First-principles data

Sb3SeBr7 [P3m1] by HSE06 => calculated least direct gap 2.54 eV, calculated band gap with spin-orbit coupling 2.21 eV
orthorhombic CoB (cobalt monoboride) [Pnma], (211) face, no spin by r2SCAN => work function 5.1 eV
Cs2LiScAs2 [P-4m2] by r²SCAN+rVV10 => calculated band gap 1.6 eV
Cs3HgInTeS3 [P21/c] by r2SCAN => density 4.52 g/cm³, energy above competing phases 28 meV/atom, cohesive energy 2.84 eV/atom
cubic zirconium nickel tin germanide (Zr4Ni4SnGe3) [P-43m] by r²SCAN+rVV10 => energy of formation -0.8 eV/atom
cubic CaLaAlSiO6 [F-43m] by r2SCAN => shear modulus 148 GPa, Young's modulus 363 GPa
monoclinic Sr4Ta4O13(O2) [Cm] by r²SCAN+rVV10 => net moment 0.0 μB/atom
CuHg8Cd7O16 [C2/m] by HSE06 => density 8.70 g/cm³, energy above competing phases 24 meV/atom
orthorhombic Cu2SiO3 [P2221] by r2SCAN => net moment 0.0 μB/atom
rhombohedral lutetium bismuth oxide (LuBi3O6) [R-3] by HSE06 => volume 17 Å³/atom
black dioptase (copper metasilicate), (10-11) face by r²SCAN+U+rVV10 => surface energy 0.8 J/m2
tetragonal sodium copper gallium telluride (NaCu15Ga16Te32) [P-4] by HSEsol => calculated band gap 1.4 eV
Be2B2PN5 [C2], (20-1) surface by r2SCAN => surface energy 2.5 J/m2
trigonal NiAs2O6 [P-31m] by HSE06 => calculated band gap 4.6 eV
Ca3CdO4 [Cmmm] by a search for surface states (r²SCAN) (remark: may differ on a face or cut of like energy) => calculated part of the gap that surface states fill 0.63 eV, calculated reach of filled surface states into the gap 0.26 eV, calculated reach of empty surface states into the gap 0.37 eV
orthorhombic Sc2O2Se [Pnma] by r2SCAN => volume 15 Å³/atom
orthorhombic yttrium magnesium telluride (Y2MgTe4) [Pnma], neutral yttrium vacancy, Y-rich by r²SCAN+rVV10 => defect formation energy 7.0 eV
trigonal potassium yttrium zinc phosphide (KYZn4P4) [P-3m1] by r²SCAN+rVV10 => volume 20 Å³/atom
monoclinic Ca2YGa3HfSi2O14 [C2] by HSE06 => calculated band gap 5.8 eV
Li2VF6 [R-3] by HSE06 => calculated least direct gap 3.31 eV
Cd4(OH)BrCl4F2 [R-3m] by HSE06+D3 => volume 19 Å³/atom
tetragonal cadmium zinc oxide (Cd4ZnO5) [I4/m] by r²SCAN+rVV10 => shear modulus 58 GPa, Young's modulus 154 GPa
tetragonal thallium ruthenium oxide (Tl8Ru8O27) [P-4m2] by r2SCAN => density 8.90 g/cm³, energy above competing phases -4 meV/atom, cohesive energy 4.40 eV/atom
hexagonal yttrium silicide (YSi3) [P-6m2] by r²SCAN+rVV10 => energy of formation -0.4 eV/atom
tetragonal magnesium vanadium molybdenum oxide (Mg32V7MoO40) [P4/m] by r²SCAN+U => calculated band gap 1.6 eV
orthorhombic calcium tin telluride (CaSn2Te3) [Immm], neutral tin vacancy by r2SCAN => change of the net moment by a vacancy 0.00 μB
tetragonal yttrium bismuth oxide (YBiO4) [I41/a], (123) face by band alignment in G0W0 (on r²SCAN's bands) => ionisation energy by G0W0 at the most stable face 7.32 eV, electron affinity by G0W0 4.73 eV
Ti2CN [I41/amd], (100) surface by r2SCAN => adsorption energy of H by r2SCAN 0.06 eV
cubic zirconium monocarbide by r2SCAN => net moment 0.0 μB/atom
triclinic Nb4O9(O2) [P1] by HSE06 => calculated least direct gap 3.98 eV, calculated band gap with spin-orbit coupling 3.76 eV
orthorhombic KDySiO4 [Pnma] by r2SCAN => electronic permittivity by r2SCAN 2.92
monoclinic HoNbO4 (holmium niobate) [C2/c] by r2SCAN => shear modulus 66 GPa, Young's modulus 173 GPa